DFT results

According to HSE06+D3(BJ), ZrTiSnS6 (space group R3) has a theoretical band gap of 0.98 eV.
At the r2SCAN+rVV10 level, AlB4P3Sb2 (space group R3m) shows a theoretical band gap of 0.43 eV.
At the SevenNet-l3i5 (machine-learned potential) level, the (100) surface of Au8Zn2Sn (space group C2/m) (7.1 Å film) shows a surface energy of 0.66 J/m².
According to r2SCAN, a v(Rb)[0] center in RbTlClBr (space group P4/mmm) (supercell size: 32 atoms) has a mean outward shift of the defect site's first shell of neighbours of 0.007 Å and a largest shift of a host atom of 0.122 Å.
At the LDA level, BaSr3Mg4Ag4 (space group Amm2) (remark: doubtful: it includes the strain energy of another functional's geometry) shows an energy of mixing from BaMgAg and SrMgAg in the I4/mmm structure of 1.075 meV/atom.
According to LDA, a 2D sheet of W2S3Se (space group Pc) (2 ML) has a theoretical smallest direct gap of 1.453 eV.
At the r2SCAN level, Y2CuSe (space group R-3m) shows a lattice constant a of 3.939 Å and a lattice constant c of 21.26 Å.
At the PBEsol level, Ba5Sr2 (space group R-3m) shows a formation energy of 0.00 eV per atom.